## decomposition of surface-bound CH₃CHCHC to surface-bound CH₂CHCHC and hydrogen adatom on Ni(111)
RPBE//rev-vdW-DF2 results
remark: not checked against measurements
ΔE_rxn (species adsorbed separately): -0.06 eV

## decomposition of surface-bound CH₃N(CH₃)CH₂C(CH₃)(O)O to surface-bound CH₃N(CH₃)CHC(CH₃)(O)O and hydrogen adatom on Cu(111)
rev-vdW-DF2 results
remark: not checked against measurements
ΔE_rxn (species adsorbed separately): 0.72 eV

## methyl-terminated OSG (SiCOH) with Me/Si ≈ 0.67 (Si₂₇C₁₈O₄₅H₅₄ cell), reaction Si-CH3 + NH3 → Si-NH2 + CH4 of one molecule with one Si-CH3 bond, one representative site, d(Si–C) = 1.84 Å, attacked Si bound to 3 O + 1 C, leaving C to 3 H + 1 Si, ∠Si–C–X = 109°, 110°, 113°
r²SCAN on r²SCAN+rVV10 geometries results
remark: the same calculation in r2SCAN+rVV10 missed its lab check on reaction energies; the glass is a bond-switching model
reaction energy (relative to the gas-phase molecule and pristine glass, by-product in the gas phase, negative if exothermic): -0.75 eV

## H loss from N(CH₃)₂* to give CH₃NCH₂* and H* on the Si-terminated (101̄1) facet of hexagonal-phase MoSi₂
rev-vdW-DF2 results
remark: not checked against measurements
ΔE_rxn (species adsorbed separately): -0.11 eV

## N–O bond cleavage in adsorbed NO on Ir(211), leaving N* and O*
rev-vdW-DF2 results
remark: not checked against measurements
ΔE_rxn (species adsorbed separately): -1.29 eV

## elementary step CH₃NH₂* → CH₃* + NH₂* on Si-terminated RhSi(011) in the MnP structure (b < a < c setting)
optB88-vdW//rev-vdW-DF2 results
remark: not checked against measurements
ΔE_rxn (species adsorbed separately): -0.75 eV

## SiCl₂I* → SiCl₂* + I* on the Si/Ti-terminated C54-TiSi₂(131) surface (lattice parameters a < b < c)
rev-vdW-DF2 results
remark: not checked against measurements
ΔE_rxn (species adsorbed separately): -0.96 eV

## the reaction SiH2Cl* → SiHCl* + H* on Mo(321)
r²SCAN+rVV10//rev-vdW-DF2 results
remark: not checked against measurements
ΔE_rxn (species adsorbed separately): -0.43 eV

## Si0.5Ge0.5(100)-(2×1), with one H on each dimer atom, reaction Si-H* + SiH4 → Si-SiH3* + H2, 1.22 nm² cell
r²SCAN+rVV10 results
remark: not checked against measurements; one random arrangement of the alloy; other bonds change too
reaction energy from the separated reactants to the adsorbed products: -0.19 eV
reaction energy to the fully separated products, referenced to the separated reactants: -0.17 eV
product desorption energy: 0.02 eV

## wurtzite CoO(0001) with 5.7 bridging OH per nm² (a model of native cobalt oxide), reaction O-H* + HfCl4 → O-HfCl3* + HCl at a full inhibitor layer of butanethiol (bound by BuSH + OH* → C4H9S* + H2O; 5.7 per nm²), less one molecule per cell,, slab cell with a surface area of 1.40 nm²
optB88-vdW//r²SCAN+rVV10 results
remark: not checked against measurements; this method nearly closes the oxide's gap
reaction energy to the fully separated products, referenced to the separated reactants: -0.05 eV

## organosilicate glass (SiCOH) with CH3/Si = 1 (Si₂₂C₂₂O₃₃H₆₆ model), reaction Si-O + HCl → Si-Cl + H-O of one molecule with one Si-O bond, lowest among the bonds of this kind examined
r²SCAN+rVV10 results
remark: this method missed its lab check on reaction energies; the glass is a bond-switching model
reaction energy ΔE referenced to the isolated molecule and the bare glass, negative if favorable: -0.32 eV

## reaction Al(N(CH3)2)2(dmap)* → Al(N(CH3)2)2* + dmap* on Al/Ni-terminated NiAl(110), dmap: 1-dimethylamino-2-propoxide
RPBE//rev-vdW-DF2 results
remark: this method puts whole depositions too far uphill
ΔE_rxn (species adsorbed separately): 0.38 eV

## reaction Ru(tmm)(CO)3* → Ru(CH2C(CH)CH2)(CO)3* + H* on Ru/Si-terminated CsCl-type RuSi(110), tmm: trimethylenemethane
rev-vdW-DF2 results
remark: this method puts whole depositions too far uphill
ΔE_rxn (species adsorbed separately): -1.39 eV

## Co/Si-terminated CoSi(100): SiCl₂OC(CH₃)(CHC(CH₃)(O))* -> SiClOC(CH₃)(CHC(CH₃)(O))* + Cl*
rev-vdW-DF2 results
remark: not checked against measurements
ΔE_rxn (species adsorbed separately): 0.22 eV

## reaction SiC* → C* + Si* on Al-terminated θ-CuAl2(001)
RPBE//rev-vdW-DF2 results
remark: not checked against measurements
ΔE_rxn (species adsorbed separately): -0.54 eV

## formation of Al(N(CH₃)₂)Br* and N(CH₃)₂* from Al(N(CH₃)₂)2Br* on the Al-terminated (110) facet of γ-phase TiAl
r²SCAN+rVV10//rev-vdW-DF2 results
remark: this method puts whole depositions too far uphill; the slab's lower magnetic state isn't used
ΔE_rxn (species adsorbed separately): 0.15 eV